Calculated properties

We ran DFT-PBEsol on diffusion of Mg along the coincidence interface between Rh(111) and N-terminated TiN(111) (commensurate 16:13 interface supercell, rotated 13.9°, TiN strained -0.4%/-0.4%) (remark: the same calculation in r2SCAN missed its lab check; an idealized interface) and found that its Em of the substitutional Mg–Rh vacancy pair along [1̄01] is 2.14 eV and its Em of the substitutional Mg–Rh vacancy pair along [12̄1] is 2.14 eV.